Calculated properties

| compound | space group | functional | remark | D(E) averaged from about 0.4 eV below to about 0.4 eV above E_F [states/eV per atom] |
|---|---|---|---|---|
| orthorhombic TiMo2ReS8 | Imm2 | PBE+D3(BJ) | - | 0.186 |
| orthorhombic WTe3O12 | Pmm2 | LDA | doubtful: the average over energy may be far from the value at the Fermi level itself, and can even change the other way | 0.164 |